[r2SCAN+rVV10] Li2B2O4(OH)4 (P21/c, no. 14), T = 300 K: a-axis κ_ph within one 100 nm crystallite = 2.2 W/m-K
[r2SCAN+rVV10] CH4LiN3 (P21/c, no. 14), T = 300 K: a-axis κ_ph within one 100 nm crystallite = 2.6 W/m-K, phonon thermal conductivity in the b direction inside one 100 nm grain = 3.4 W/m-K, intragrain lattice thermal conductivity along c for a grain size of 100 nm = 3.8 W/m-K